First-principles data

Compound, System, Functional, Remark, "Initial mean ICOHP of intact Si–C backbonds, surface Si later bonded to 1 added Cl [eV]", Final-state average ICOHP of the unbroken back bonds to C of surface Si atoms having 1 added Cl neighbors [eV]
"4H-SiC(112̄0), originally bare, with an adsorbed HCl density of 7.5 nm⁻²", 1.07 nm² cell, r2SCAN+rVV10, from a provisional projection, -8.54, -7.25